Computed values

Measurements on V2N (P-31m) find a formation enthalpy of -0.9138 eV/atom (298 K). With DFT-r2SCAN, we obtain for β-V2N (P-31m) a heat of formation of -1.1 eV atom⁻¹.